First-principles data

Within GFN1-xTB (tight binding), HfTi₅N₆ in C2/m, #12 (+0.8% strain applied along the [100] axis) is found to have an elastic strain energy of 0.624 meV/atom and a uniaxial stress σ (positive in tension) of 2.195 GPa.
Within SevenNet-0+D3(BJ) (machine-learned potential), Cu₂InAlO₄ in P2/m, #10 (+1.5% strain along [010], no Poisson relaxation) is found to have an elastic strain energy of 1.536 meV/atom and a uniaxial stress σ (positive in tension) of 2.694 GPa.
Within optB88-vdW, Cd₄SSeTe₂ in Pm, #6 ((001) biaxial strain, ε = -2.4%) is found to have an elastic strain energy of 6.579 meV/atom and an avg. in-plane stress (+ = tension) of -1.368 GPa.
GeSi2N4 in Pm (-0.8% biaxial strain in the (100) plane) was studied in PET-OMat-S+D3(BJ) (machine-learned potential), where its elastic strain energy equals 1.803 meV/atom and its avg. in-plane stress (+ = tension) equals -3.314 GPa.
Within DFT (PBEsol), gamma-Ge₃N₄ (+3% strain along [001], no Poisson relaxation) (remark: doubtful) is found to have an elastic strain energy of 9.668 meV/atom.
Within DFT (PBEsol), K₂MgH₄ in I4/mmm, #139 ((001) biaxial strain, ε = +2.4%) is found to have an elastic strain energy of 3.011 meV/atom and an avg. in-plane stress (+ = tension) of 1.253 GPa.
Within MEAM (force field), MnFe₂Ni in P4/mmm, #123 (-2% strain applied along the [001] axis) is found to have an elastic strain energy of 1.127 meV/atom and a uniaxial stress σ (positive in tension) of -1.461 GPa.
Within CHGNet 0.3.0 (machine-learned potential), Sc₂GaAlN₄ in Cm, #8 ((001) biaxial strain, ε = -1.5%) is found to have an elastic strain energy of 4.015 meV/atom and an avg. in-plane stress (+ = tension) of -4.308 GPa.
In₆WO₁₂ in R-3, #148 (+2% strain applied along the [11-20] axis) was studied in DFT (PBEsol), where its elastic strain energy equals 2.046 meV/atom and its uniaxial stress σ (positive in tension) equals 2.934 GPa.
Fe₂GeS₄ in Fd-3m, #227 ((001) biaxial strain, ε = -1.6%) was studied in PET-OMat-S (machine-learned potential), where its elastic strain energy equals 5.159 meV/atom and its avg. in-plane stress (+ = tension) equals -3.023 GPa.
boron carbide (B₁₃C₂) (+1.5% biaxial strain parallel to (10-10), zero out-of-plane strain) was studied in MACE-MPA-0 (machine-learned potential), where its elastic strain energy equals 4.340 meV/atom and its avg. in-plane stress (+ = tension) equals 6.254 GPa.
Cs₂Pt₃S₂Se₂ in Fmm2, #42 (+3% strain along [100], no Poisson relaxation) was studied in SevenNet-l3i5 (machine-learned potential), where its elastic strain energy equals 4.063 meV/atom and its uniaxial stress σ (positive in tension) equals 1.419 GPa.
Within DFT (PBE), AuZn₂Sn₂ in Ccc2, #37 (+0.75% strain applied along the [010] axis) (remark: doubtful) is found to have an elastic strain energy of 0.142 meV/atom.
WTiSSe₃ in P3m1, #156 ((0001) biaxial strain, ε = -4.5%) was studied in GFN1-xTB (tight binding), where its elastic strain energy equals 38.95 meV/atom and its avg. in-plane stress (+ = tension) equals -8.119 GPa.
Within Tersoff (force field), diamond (C) (+4.5% strain applied along the [001] axis) is found to have an elastic strain energy of 36.29 meV/atom and a uniaxial stress σ (positive in tension) of 44.80 GPa.
NiCuAl₂ in P2/m, #10 ((001) biaxial strain, ε = -1%) was studied in EAM (force field) (remark: doubtful: it relaxed to a cell whose proportions differ from the given one's by over 8%), where its elastic strain energy equals 1.441 meV/atom and its avg. in-plane stress (+ = tension) equals -1.636 GPa.
In₄Ga₃PAs₆ in R3m, #160 (-1.5% strain along [0001], no Poisson relaxation) was studied in r2SCAN meta-GGA, where its elastic strain energy equals 2.561 meV/atom and its uniaxial stress σ (positive in tension) equals -2.080 GPa.
Within MACE-MPA-0 (machine-learned potential), Zr2TiN3 in P-3m1 (-1% biaxial strain in the (0001) plane) is found to have an elastic strain energy of 3.040 meV/atom and an avg. in-plane stress (+ = tension) of -4.311 GPa.
Zn₂SSe in P-4m2, #115 ((110) biaxial strain, ε = -1.5%) was studied in PET-OMat-S (machine-learned potential), where its elastic strain energy equals 2.590 meV/atom and its avg. in-plane stress (+ = tension) equals -1.279 GPa.
Within DFT (PBE), 2H-CuGaO₂ ((0001) biaxial strain, ε = +1%) is found to have an elastic strain energy of 1.573 meV/atom and an avg. in-plane stress (+ = tension) of 2.490 GPa.
HfSeTe in P2/m (+2.4% uniaxial strain along [100], other dimensions held) was studied in vdW-DF-cx, where its elastic strain energy equals 2.184 meV/atom and its uniaxial stress σ (positive in tension) equals 0.896 GPa.
Y₂TaNbO₈ in C2, #5 (+3% strain along [010], no Poisson relaxation) was studied in r2SCAN meta-GGA, where its elastic strain energy equals 7.488 meV/atom and its uniaxial stress σ (positive in tension) equals 6.471 GPa.
Within rigid-ion Morse (force field), GeSi₂O₆ in C2, #5 (+2% strain applied along the [001] axis) is found to have an elastic strain energy of 1.255 meV/atom and a uniaxial stress σ (positive in tension) of 1.439 GPa.
Within DFT (PBEsol), matlockite-type BaFBr (-1.2% strain applied along the [110] axis) is found to have an elastic strain energy of 0.681 meV/atom and a uniaxial stress σ (positive in tension) of -0.663 GPa.